Task: estimate the DFT (r2SCAN) result for Ba4SrAu4 (C2/m).
Answer: shear modulus μ 10.3 GPa, modulus of elasticity 26.9 GPa, transverse contraction ratio 0.31, mass per unit volume 6.58 g cm⁻³, bulk modulus 23.2 GPa and universal anisotropy factor AU 0.84

Task: estimate the DFT (r2SCAN) result for Al6NiCo5 (Cmmm, orthorhombic).
Answer: shear modulus μ 121 GPa, modulus of elasticity 296 GPa, transverse contraction ratio 0.22, mass per unit volume 6.20 g cm⁻³, bulk modulus 177 GPa and universal anisotropy factor AU 0.48

Q: What does r2SCAN+rVV10 give for GeB2F8 (C2, monoclinic)?
A: The shear modulus μ is 15.4 GPa, the modulus of elasticity is 38.7 GPa, the transverse contraction ratio is 0.26, the mass per unit volume is 3.20 g cm⁻³, the bulk modulus is 25.8 GPa and the universal anisotropy factor AU is 0.97.

Q: What does DFT (r2SCAN) give for InAgLa (P-62m, hexagonal)?
A: The shear modulus μ is 28.1 GPa, the modulus of elasticity is 73.7 GPa, the transverse contraction ratio is 0.31, the mass per unit volume is 7.73 g cm⁻³, the bulk modulus is 64.2 GPa and the universal anisotropy factor AU is 0.44.